At the r²SCAN level, monoclinic In2SbGaAlAs5 in Cm, monoclinic shows a shortest center-to-vertex distance in the Al coordination polyhedron of 2.440 angstrom and a maximum first-shell bond length around aluminum of 2.516 angstrom.